DFT results

VSeSH in Pm, no. 6 by rev-vdW-DF2 (remark: doubtful) → mean electron mass 0.88 electron masses
Sr4CaS5 in I4/mmm, no. 139 by optB88-vdW (remark: doubtful) → mean electron mass 0.44 electron masses
Au2FeCoF12 in P-1, no. 2 by r2SCAN+rVV10 (remark: doubtful) → mean electron mass 2.47 electron masses
Re2SSeTe2 in P-1, no. 2 by HSE06+D3(BJ) → mean electron mass 1.37 electron masses
B5P2AsSb2 in Imm2, no. 44 by OFR2 → mean electron mass 0.39 electron masses
CdGeBr4 in C2/m, no. 12 by DFT (LDA) → mean electron mass 0.43 electron masses
CsI2F in P4/mmm, no. 123 by DFT-HSE06 → mean electron mass 0.35 electron masses
InMnF3 in Ama2, no. 40 by DFT-r2SCAN (remark: not the ground state) → mean electron mass 0.58 electron masses
Na2Te2AsPO10 in P1, no. 1 by DFT-r2SCAN → mean electron mass 1.39 electron masses
FrNaLiP in Pmn2_1, no. 31 by DFT-r2SCAN → mean electron mass 0.17 electron masses
NaZn2AlSeS3 in Cm, no. 8 by DFT (LDA) → mean electron mass 0.20 electron masses
MgCdS2 in Cm, no. 8 by DFT-r2SCAN → mean electron mass 0.24 electron masses
CaGa2As2O7 in R32 by DFT-r2SCAN → mean electron mass 1.53 electron masses
Sr4Nb3SbO14 in Cm, no. 8 by SOGGA11 → mean electron mass 1.56 electron masses
MgPSe3 in R-3, no. 148, two-dimensional crystal, 3 layers by r2SCAN+rVV10 → mean electron mass 0.42 electron masses
SrSn5Te6 in C2/m, no. 12 by r2SCAN+rVV10 → mean electron mass 0.14 electron masses
Zn7S3TeSe3 in Cm, no. 8 by DFT-PBEsol → mean electron mass 0.11 electron masses
Pb5S3SeTe in Imm2 by DFT-r2SCAN (remark: doubtful) → mean electron mass 0.17 electron masses
HfNAt in Pmmn, sheet, 2 layers by r2SCAN+D3(BJ) → mean electron mass 0.27 electron masses
Hf2ZrS4Se2 in C2, no. 5, two-dimensional crystal, 2 layers by r2SCAN+D3(BJ) (remark: doubtful) → mean electron mass 0.46 electron masses
Ga3AlBAs5 in Cm, no. 8 by WC → mean electron mass 0.28 electron masses
Ba2As3P3 in Cm by DFT-PBEsol (remark: doubtful: the gap is so narrow that the bands may be inverted) → mean electron mass 0.32 electron masses
SnGeO3 in P2_1/c, no. 14 by DFT-HSE06 → mean electron mass 0.57 electron masses
LiInF3 in P-1, no. 2 by DFT-PBEsol → mean electron mass 0.86 electron masses